First-principles data

[HSE06 on r²SCAN geometries] amorphous In-Ga-Zn oxide (In:Ga:Zn = 4:1:1), O atom (neighbours In at 2.15 Å (which has 4 O), In at 2.22 Å (5 O), In at 2.27 Å (6 O), In at 2.31 Å (6 O); 2.85 Å from the defect) at an O vacancy with one H 2.9 Å away (charge 0; as H on metal; the missing O was bonded to 3 In and 1 Zn; the metals nearest to the vacant site are In at 2.1 Å, In at 2.2 Å, Zn at 2.3 Å, In at 2.3 Å and In at 3.6 Å) (remark: a learned potential made the glass; it may ionize in a larger cell; this form is never the stable one in HSE06): s contribution to the local spin moment in the PAW sphere = 0.006 electrons, l = 1 projected spin population in the atom's PAW augmentation sphere = 0.047 electrons
[TASK] Sn replacing Zn near the interface of an amorphous Al2O3 layer on amorphous InGaZn4O7, 1.4 Å deep in the a-InGaZn4O7 layer measured from interface 2, bonded to 4 O (remark: one site in one model; shallow levels aren't counted; includes a wider rearrangement of the stack): stable defect charge at EF − EV = 0, with EV that of a-InGaZn4O7 = 2 e, stable defect charge for the Fermi level at the bottom of the conduction band of amorphous InGaZn4O7 = 0.00 e